Computed values

BL Nb2PdTe6 | r2SCAN+rVV10 | normal traction–separation stiffness: 55.0 GPa/nm | shear stiffness per unit area: 22.0 GPa/nm | van der Waals gap (nucleus to nucleus): 2.60 Å
BL HfTe2 | r2SCAN+rVV10 | normal traction–separation stiffness: 52.5 GPa/nm | shear stiffness per unit area: 19.5 GPa/nm | van der Waals gap (nucleus to nucleus): 3.29 Å
BL MoO3 | r2SCAN+rVV10 (remark: this method failed a lab check: normal stiffness) | normal traction–separation stiffness: 64.9 GPa/nm
BL Hf3Se2 | r2SCAN+rVV10 | normal traction–separation stiffness: 63.2 GPa/nm | shear stiffness per unit area: 47.5 GPa/nm | van der Waals gap (nucleus to nucleus): 2.72 Å